Computed values

Crystal; Space group; System; Functional; Remark; Result
LaYO3; Ibca; interstitial K; r2SCAN, against HSE06's band edges; -; "donor CTL below the CB minimum 0.95 eV; trap depth of the deepest defect level, relative to the nearest band edge 0.95 eV"
wurtzite indium(III) nitride; -; hydrogen interstitial; a hydrogen-like model (on r2SCAN's band mass); a hydrogen-like estimate; "donor CTL below the CB minimum 0.00 eV; trap depth of the deepest defect level, relative to the nearest band edge 0.00 eV"
BSe (boron monoselenide); C2/m; hydrogen interstitial; r2SCAN+rVV10, against HSE06's band edges; relaxed again to an a axis 12% shorter than its try's; "donor CTL below the CB minimum 1.61 eV; acceptor ionisation energy (EA − EV) 1.39 eV; trap depth of the deepest defect level, relative to the nearest band edge 1.39 eV; ΔE_form(H_i, q = +1) at the VBM 0.99 eV"
Ba3Sr9Bi4Br12; Pmmm; interstitial H; r2SCAN, against HSE06's band edges; -; "donor CTL below the CB minimum 1.45 eV; acceptor ionisation energy (EA − EV) 0.36 eV; trap depth of the deepest defect level, relative to the nearest band edge 0.36 eV; ΔE_form(H_i, q = +1) at the VBM 1.29 eV"
CdTiO3 (cadmium titanium oxide); R3c; hydrogen interstitial; r2SCAN, against HSE06's band edges; -; "donor CTL below the CB minimum 0.56 eV; acceptor ionisation energy (EA − EV) 3.54 eV; trap depth of the deepest defect level, relative to the nearest band edge 0.56 eV; defect formation energy of the +1 hydrogen interstitial at the valence band edge with respect to gaseous H2 -1.62 eV"
AlInO3; R3c; hydrogen interstitial; a hydrogen-like model (on r2SCAN's band mass); a hydrogen-like estimate; "donor CTL below the CB minimum 0.03 eV; trap depth of the deepest defect level, relative to the nearest band edge 0.03 eV"
SrPbSeIF; P4/nmm; interstitial H; r2SCAN, against HSE06's band edges; -; "donor CTL below the CB minimum 0.79 eV; acceptor ionisation energy (EA − EV) 0.81 eV; trap depth of the deepest defect level, relative to the nearest band edge 0.79 eV; ΔE_form(H_i, q = +1) at the VBM 1.04 eV"
Al7Ga6Sb13; R3; hydrogen interstitial; r2SCAN+rVV10, against HSE06's band edges; -; "donor CTL below the CB minimum 1.01 eV; acceptor ionisation energy (EA − EV) 0.44 eV; trap depth of the deepest defect level, relative to the nearest band edge 0.44 eV; ΔE_form(H_i, q = +1) at the VBM 1.47 eV"
In2SeS2; Fddd; tin substitutional on indium; r2SCAN, against HSE06's band edges; -; "donor CTL below the CB minimum 0.21 eV; acceptor ionisation energy (EA − EV) 0.92 eV; trap depth of the deepest defect level, relative to the nearest band edge 0.21 eV"
tetragonal lutetium pyrogermanate; -; copper interstitial; r2SCAN, against HSE06's band edges; -; "donor CTL below the CB minimum 1.40 eV; trap depth of the deepest defect level, relative to the nearest band edge 2.27 eV; acceptor ionisation energy (EA − EV) 4.24 eV"
WSc2O6; P321; fluorine interstitial; r2SCAN, against HSE06's band edges; -; "donor CTL below the CB minimum 2.47 eV; acceptor ionisation energy (EA − EV) 2.06 eV; trap depth of the deepest defect level, relative to the nearest band edge 2.06 eV"
BeCu2SiTe4; I-4; hydrogen interstitial; r2SCAN, against HSE06's band edges; -; "donor CTL below the CB minimum 0.91 eV; acceptor ionisation energy (EA − EV) 0.43 eV; trap depth of the deepest defect level, relative to the nearest band edge 0.43 eV; ΔE_form(H_i, q = +1) at the VBM 1.48 eV"
rhombohedral aluminium carbide; R-3m; hydrogen interstitial; r2SCAN, against HSE06's band edges; -; "donor CTL below the CB minimum 0.76 eV; acceptor ionisation energy (EA − EV) 1.40 eV; trap depth of the deepest defect level, relative to the nearest band edge 0.76 eV; ΔE_form(H_i, q = +1) at the VBM 0.26 eV"
MgTe; Fm-3m; interstitial H; a hydrogen-like model (on r2SCAN's band mass); a hydrogen-like estimate; "donor CTL below the CB minimum 0.01 eV; trap depth of the deepest defect level, relative to the nearest band edge 0.01 eV"
Al2Sr2S5; Cmcm; iron substitutional on aluminum; r2SCAN, against HSE06's band edges; -; "donor CTL below the CB minimum 3.10 eV; trap depth of the deepest defect level, relative to the nearest band edge 1.72 eV; acceptor ionisation energy (EA − EV) 1.88 eV"
ZnHgSeS; R3m; hydrogen interstitial; a hydrogen-like model (on r2SCAN's band mass); a hydrogen-like estimate; "donor CTL below the CB minimum 0.01 eV; trap depth of the deepest defect level, relative to the nearest band edge 0.01 eV"
Na2AlF5; Cmcm; Ca on Na's site; r2SCAN, against HSE06's band edges; -; "donor CTL below the CB minimum 1.28 eV; trap depth of the deepest defect level, relative to the nearest band edge 1.28 eV"
NaSiB3; R-3m; hydrogen interstitial; r2SCAN+rVV10, against HSE06's band edges; -; "donor CTL below the CB minimum 1.40 eV; acceptor ionisation energy (EA − EV) 2.00 eV; trap depth of the deepest defect level, relative to the nearest band edge 1.40 eV; ΔE_form(H_i, q = +1) at the VBM 0.63 eV"
δ′-strontium metasilicate; -; nitrogen substitutional on oxygen; r2SCAN, against HSE06's band edges; -; "donor CTL below the CB minimum 5.34 eV; trap depth of the deepest defect level, relative to the nearest band edge 2.23 eV; acceptor transition level of the dopant relative to the valence-band maximum 2.23 eV"
B2AsP; P-4m2; interstitial H; r2SCAN, against HSE06's band edges; -; "donor CTL below the CB minimum 1.13 eV; acceptor ionisation energy (EA − EV) 1.53 eV; trap depth of the deepest defect level, relative to the nearest band edge 0.67 eV; ΔE_form(H_i, q = +1) at the VBM 2.32 eV"
Be2PoTe; Pna21; hydrogen interstitial; r2SCAN, against HSE06's band edges; -; "donor CTL below the CB minimum 2.22 eV; acceptor ionisation energy (EA − EV) 0.43 eV; trap depth of the deepest defect level, relative to the nearest band edge 0.43 eV; ΔE_form(H_i, q = +1) at the VBM 1.64 eV"
NiGa32As32; R3m; interstitial H; r2SCAN, against HSE06's band edges; -; "donor CTL below the CB minimum 0.79 eV; acceptor ionisation energy (EA − EV) 0.93 eV; trap depth of the deepest defect level, relative to the nearest band edge 0.21 eV; ΔE_form(H_i, q = +1) at the VBM 1.15 eV"
Ta2SrAs2O9; R-3m; copper interstitial; r2SCAN+rVV10, against HSE06's band edges; relaxed again to a c axis 8% shorter than its try's; "donor CTL below the CB minimum 1.21 eV; acceptor ionisation energy (EA − EV) 3.48 eV; trap depth of the deepest defect level, relative to the nearest band edge 1.99 eV"
Be2ZnHgTe4; P2221; hydrogen interstitial; r2SCAN+rVV10, against HSE06's band edges; -; "donor CTL below the CB minimum 1.26 eV; acceptor ionisation energy (EA − EV) 0.85 eV; trap depth of the deepest defect level, relative to the nearest band edge 0.85 eV; ΔE_form(H_i, q = +1) at the VBM 1.21 eV"
Ga36AsN35; P3m1; hydrogen interstitial; r2SCAN, against HSE06's band edges; -; "donor CTL below the CB minimum 0.52 eV; acceptor ionisation energy (EA − EV) 1.96 eV; trap depth of the deepest defect level, relative to the nearest band edge 0.52 eV; ΔE_form(H_i, q = +1) at the VBM 0.55 eV"
SiI2 (silicon diiodide); Pnma; hydrogen interstitial; r2SCAN+rVV10, against HSE06's band edges; -; "donor CTL below the CB minimum 0.97 eV; acceptor ionisation energy (EA − EV) 0.98 eV; trap depth of the deepest defect level, relative to the nearest band edge 0.78 eV"
MoTeO6; R-3; potassium interstitial; r2SCAN, against HSE06's band edges; -; "donor CTL below the CB minimum 0.02 eV; acceptor ionisation energy (EA − EV) 2.86 eV; trap depth of the deepest defect level, relative to the nearest band edge 0.02 eV"
ZnSiN2 (zinc silicon nitride); Pmc21; silver interstitial; r2SCAN, against HSE06's band edges; -; "donor CTL below the CB minimum 0.64 eV; trap depth of the deepest defect level, relative to the nearest band edge 0.64 eV"
Ba2Si3O8 (dibarium trisilicate); P21; nitrogen substitutional on oxygen; r2SCAN, against HSE06's band edges; -; "donor CTL below the CB minimum 6.22 eV; trap depth of the deepest defect level, relative to the nearest band edge 2.16 eV; acceptor transition level of the dopant relative to the valence-band maximum 2.16 eV"
calcite-type AlBO3; R-3c; interstitial Li; r2SCAN, against HSE06's band edges; -; "donor CTL below the CB minimum 1.66 eV; acceptor ionisation energy (EA − EV) 7.58 eV; trap depth of the deepest defect level, relative to the nearest band edge 1.66 eV"
BiGaB2O6; R-3; beryllium substitutional on boron; r2SCAN, against HSE06's band edges; -; "donor CTL below the CB minimum 5.10 eV; Be acceptor transition level relative to the VBM 0.65 eV; trap depth of the deepest defect level, relative to the nearest band edge 0.65 eV"
Al2Si2O7; C2/c; fluorine substitutional on oxygen; r2SCAN, against HSE06's band edges; -; "donor CTL below the CB minimum 1.90 eV; acceptor ionisation energy (EA − EV) 5.28 eV; depth of the deepest fluorine defect level 1.90 eV"